First-principles data

Rh3Ir2 (P21/m); r²SCAN; D(EF) with spin-orbit interaction: 1.10 per eV per atom; cohesive energy including spin-orbit coupling: 5.74 eV atom⁻¹
Cu₂HgSnTeSe₃ (#8); r2SCAN+rVV10; imaginary dielectric function ε2 (interband only) at 3 eV: 6.2; imaginary dielectric function ε2 (interband only) at 5 eV: 8.5
Hf4VZn3 (P4/mmm); r²SCAN; D(EF): 0.30 per eV per atom
Li₅TcN₄ (#59); r²SCAN; technetium 4d occupation number per atom: 4.6; centre of gravity of the occupied Tc 4d states with respect to the top of the valence band: -4.04 eV; nitrogen 2p occupation number per atom: 4.3; centre of gravity of the occupied N 2p states with respect to the top of the valence band: -1.82 eV
MnRu4Al3 (Pmmm); r²SCAN; absorption cross section per unit volume of a small sphere in water from 400 to 700 nm: 16 μm²/μm³; absorption cross section per unit volume of a small sphere in water from 700 to 1350 nm: 5.3 μm²/μm³
Mg₂Co₃P (#194); r²SCAN; imaginary dielectric function ε2 (interband only) at 0.5 eV: 30; imaginary dielectric function ε2 (interband only) at 0.75 eV: 39; imaginary dielectric function ε2 (interband only) at 1 eV: 37; imaginary dielectric function ε2 (interband only) at 1.25 eV: 29; imaginary dielectric function ε2 (interband only) at 1.5 eV: 29; imaginary dielectric function ε2 (interband only) at 2 eV: 20
Zr₄Mn₃Rh (#47); r²SCAN; magnetic moment per atom: 0.9 μB per atom
SrAg₂CuF₆ (#14); r2SCAN shifted to the HSE06 gap; direct absorption edge (α = 1 μm⁻¹): 3.89 eV; calculated energy difference ΔE (absorption onset minus band gap): 0.11 eV; direct absorption edge (α = 10 μm⁻¹): 7.38 eV; absorption coefficient at 589 nm from direct transitions: 0.00 per μm; photovoltaic efficiency limit of a 0.5 μm film from direct optical transitions: 0.1 %
AcAuGe (P63/mmc); HSE; calculated energy gap: 0.0 eV
CdAlRhS4 (P4122); r²SCAN; cadmium 4d occupation number per atom: 10; centre of gravity of the occupied Cd 4d states with respect to the top of the valence band: -7.98 eV; aluminum 3p occupation number per atom: 1.7; rhodium 4d occupation number per atom: 7.8; centre of gravity of the occupied Rh 4d states with respect to the top of the valence band: -2.07 eV; sulfur 3p occupation number per atom: 4.7
Li2IrAgH6 (P-3m1); r²SCAN; valence-band hole effective mass within the ab plane: 1.2 mₑ; hole mass parallel to the c-axis: 0.68 mₑ
Sr₃OsN₃ (#63); HSE; calculated energy gap: 0.5 eV